DFT results

| crystal | symmetry | system | method | remark | result |
|---|---|---|---|---|---|
| Au2Nb3 | #139 | +2.4% biaxial strain in the (001) plane, other dimensions held | mBEEF | - | electronic density of states near the Fermi level (within about 0.2 eV) 0.655 states/eV per atom; energy difference ΔE with respect to the unstrained lattice 23.54 meV atom⁻¹; direction-averaged in-plane stress σip (positive for tension) 8.979 GPa |
| Ge2Pt3Sn | #191 | - | MS0 | doubtful | electronic density of states near the Fermi level (within about 0.2 eV) 0.663 states/eV per atom |
| S4SbSc4 | #87 | - | PBEsol | doubtful: the average over energy may be far from the value at the Fermi level itself, and can even change the other way | electronic density of states near the Fermi level (within about 0.2 eV) 0.289 states/eV per atom |
| CrB-type BTa | - | +1.5% shear strain between [100] and [010] | LDA | - | electronic density of states near the Fermi level (within about 0.2 eV) 0.216 states/eV per atom; mean Fermi speed 6.454 10⁵ m/s |
| Co3TaTi4 | #123 | +1.6% uniaxial strain along [110] | TM | - | electronic density of states near the Fermi level (within about 0.2 eV) 1.012 states/eV per atom; uniaxial stress (tension positive) 2.622 GPa |
| In4Pt3 | #65 | - | LDA (VWN) | - | electronic density of states near the Fermi level (within about 0.2 eV) 0.281 states/eV per atom |
| AgCuZn2 | #123 | - | HSE03 | - | electronic density of states near the Fermi level (within about 0.2 eV) 0.203 states/eV per atom; mean Fermi speed 13.50 10⁵ m/s |
| Al2Ga2NAs3 | Pmm2 | - | optB88-vdW | - | electronic density of states near the Fermi level (within about 0.2 eV) 0.036 states/eV per atom |